Formula; Symmetry; System; Functional; Remark; Result
Al+Ta co-substituted HfO₂ with the tetragonal P42/nmc structure (cation-site fractions: 6.25% Al, 6.25% Ta); -; 0% biaxial strain relative to the polar phase's (001) plane, lowest-energy orientation for this phase, one Hf₂₈Al₂Ta₂O₆₄ SQS cell; HSE06 on r2SCAN+rVV10 geometries; "the same calculation in r2SCAN+rVV10 missed its lab check; the tetragonal cell is distorted, and is tetragonal only on average"; energy relative to the polar Pca21 film 22.4 meV per formula unit
substitutional fluorine impurity (F_O) in an amorphous oxide of Ga and Zn in the atomic ratio 1:2; -; O site with Ga–O = 1.77 Å and Zn–O = 1.90, 1.96 Å before defect formation, EF = E_CBM, chemical potentials from ½F₂ and ½O₂; hybrid DFT (HSE06); "a learned potential made the glass; not checked against measurements; one site in one model"; formation energy (charge +1) -0.49 eV
PdSi; Pnma; free-standing 1.21 nm thick (010) film, 7 atomic layers; RPBE on rescaled r2SCAN geometries; not checked against measurements; "excess energy over the bulk crystal (0 K) 0.175 eV/atom; excess energy per nominal surface area (0 K) 1.12 J/m²"
lone lead adatom on suspended monolayer 1H-MoS₂ with one Mo and three of its coordinating S atoms missing, cut from the upper surface; -; adsorbed from above; r2SCAN+rVV10; -; shortest Pb-S distance 2.95 Å
amorphous In-Ga-Zn-O (In:Ga:Zn = 3:2:1); -; "Ga atom (bonded to 4 O; 3.72 Å from the defect) at interstitial H (charge +1; as a hydroxyl; nearest metals Zn at 2.4 Å, In at 2.5 Å, Zn at 2.5 Å, Ga at 2.6 Å and Zn at 2.7 Å)"; LAK on r2SCAN geometries; "such values missed their lab check; a learned potential made the glass"; quadrupole coupling C_Q of ⁷¹Ga -18.9 MHz
NbAl3; I4/mmm; W migration by the vacancy mechanism, starting from W on Al's site and a vacancy of Al, whose lowest pair has W moved to Nb's site; PBEsol on r2SCAN geometries; "the same calculation in r2SCAN missed its lab check; an upper bound"; activation energy of diffusion at a fixed vacancy concentration 0.57 eV
a-Ga-Zn-O (cation ratio Ga:Zn = 1:5); -; "O atom (bonded to 4 Zn; 2.97 Å from the defect) at an O vacancy (charge +2; the missing O was bonded to 5 Zn; nearest metals Zn at 2.3 Å, Zn at 2.3 Å, Zn at 2.4 Å, Zn at 2.6 Å and Zn at 2.7 Å)"; HSE06 on r2SCAN geometries; "such values missed their lab check; a learned potential made the glass; includes a lasting rearrangement of the glass"; quadrupole coupling C_Q of ¹⁷O 2.85 MHz
the aqueous cleavage of the Hf-O bond of Hf(OH)3-OAl(OH)2(H2O) (a cluster model of doped or mixed HfO2) by F⁻; -; 3 further explicit waters, etchant at 1 mol/L, a path on which the metal first binds the new group; ωB97M-V/C-PCM//B3LYP-D4; "this method missed its lab check; includes the metal's uptake of water; the metal may hold too few waters; forms with a further bridge, which can be much lower, were left out"; Gibbs energy of the second transition state relative to the separated reactants (Hf-O breaks, 25 °C) -92.3 kJ/mol
monoclinic HfO₂; P2₁/c; vacancy-vacancy pair (VO–VO), at O sites with 4 Hf neighbors (average 2.20 Å) and 3 Hf neighbors (average 2.08 Å), spin moment 0 μB in the +2 charge state and 1 μB in the +1 charge state, with the +2 charge state in a metastable structure; DFT (r2SCAN); "the pair isn't bound at some charges; such barriers missed their lab check, and real ones can be far lower"; Marcus capture barrier (electron capture at charge +2) 0.31 eV
P42/nmc tetragonal Hf₀.₅Zr₀.₅O₂, Lu on 6.25% of cation sites, compensating O vacancies on 1.56% of O sites; -; 0% biaxial strain relative to the polar phase's (001) plane, lowest-energy orientation for this phase, one Hf₁₅Zr₁₅Lu₂O₆₃ SQS cell; DFT (LDA); "not checked against measurements; the tetragonal cell is distorted, and is tetragonal only on average"; middle edge of the pseudocubic cell 5.019 Å
reaction Ru(cymene)(chd)* → Ru(cyclo[C(CH(CH3)2)CHCHC(CH2)CHCH])(chd)* + H* on Ru(0001) precovered with 5.0 O per nm²; -; 1.59 nm² cell, chd: 1,3-cyclohexadiene, cymene: p-cymene; rev-vdW-DF2; "this method missed its lab check on clean surfaces' barriers; any barrier to entering the layer is left out"; energy of the transition state relative to the gas-phase reactant -1.13 eV
Si₂CN₄; Aea2; Zr substitutional on Si (ZrSi); DFT (r2SCAN); the spin is unsure; "unpaired electrons (charge 0) 0.0; unpaired electrons (charge -2) 0.0; unpaired electrons (charge -3) 1; local moment on the Zr atom (charge -3, in its PAW sphere) 0.49 μB"
SnSSe (Se/Sn/S, bottom to top) atop monolayer HfSe₂, AbC AcB stacking; -; site order bottom to top, uppercase = anion, coherently strained layers; rev-vdW-DF2; not checked against measurements; "valence band maximum relative to the vacuum above -6.007 eV; conduction band minimum relative to the vacuum above -5.645 eV"
RuAl; Pm3̄m; vacancy-assisted Nb migration, substitutional on the Al site, paired with V_Al; optB86b-vdW on r2SCAN geometries; "not checked against measurements; activation energies built on it missed their lab check"; "migration barrier (in all three dimensions) 3.53 eV; top of the highest hop in which the guest moves (above the lowest guest-vacancy pair) 3.53 eV"
near-interface Ge dangling bond with two Si and one Ge back-bonds at SiO₂ on strain-relaxed Si₀.₅Ge₀.₅(001); -; 1.4 Å into the Si0.5Ge0.5 from interface 1, total charge 0, reaction: Ge-F + H2O → Ge-OH + HF; hybrid DFT (HSE06); "one path at one site in one model; not checked against measurements"; "energy of the initial state relative to the neutral passivated site alone and H2O in the gas 0.00 eV; energy of the transition state relative to the neutral passivated site alone and H2O in the gas 1.03 eV; energy of the final state relative to the neutral passivated site alone and H2O in the gas 0.18 eV"
CH₂C(O)CHC(O)O(a) → CHC(O)CHC(O)O(a) + H(a) on the Pt(111) facet; -; -; RPBE//rev-vdW-DF2; -; activation barrier from the adsorbed reactant 1.14 eV